Computed values

When PSb (R3m) is calculated with TPSS, the computed band gap is 0.00 eV.

We ran WC on a CoGeSiTi(100) slab (Pmn2_1) (t_film = 7.6 Å) and found that its computed band gap is 0.00 eV.

We ran BEEF-vdW on a (110)-cut slab of F6K2NaZn (thickness ≈ 9 Å, Cl substituted for the outermost F) and found that its computed band gap is 0.00 eV.

We ran DFT-HSE06 on a BaGeInPd2(100) slab (P4/nmm) (t_film = 9.0 Å) and found that its computed band gap is 0.00 eV.

We ran DFT-HSE06 on a BaO6PtTe(11-20) slab (P312) (t_film = 7.9 Å) (remark: doubtful: the cells may differ in a second way, such as a distortion that only some of them made, so their differences needn't come from the stated change) and found that its computed band gap is 2.15 eV.

When a freestanding sheet of S3TaTeW (Cm) (1 monolayer) is calculated with mBEEF, the computed band gap is 0.00 eV.

We ran DFT-HSE06 on the (110) surface of Ti4CuGa5 (P4/m) (8.8 Å film) and found that its computed band gap is 0.00 eV.

When Co3FeN (R-3m) is calculated with DFT-HSE06, the computed band gap is 0.00 eV.

We ran HSE12s on Ag4In4S3Se5 (P1) and found that its computed band gap is 1.45 eV.

When the (110) surface of Mn2FePtNi2 (P4mm) (3.8 Å film) is calculated with DFT-r2SCAN, the computed band gap is 0.00 eV.

When H3LiMg (R-3) is calculated with LAK, the computed band gap is 4.78 eV.

We ran DFT-PBEsol on an AsHfSbZr(11-20) slab (P-3m1) (t_film = 7.7 Å) and found that its computed band gap is 0.00 eV.